Calculated properties

We ran DFT-PBEsol on PbGe4SSe4 (space group R3m, rhombohedral) and found that its computed lowest direct bandgap is 0.256 eV.
When Ti2V2Ir (space group I4/mmm, tetragonal) is calculated with MACE-MPA-0 (machine-learned potential) (remark: without LO-TO splitting), the highest-frequency Γ mode without LO–TO splitting is 304 1/cm.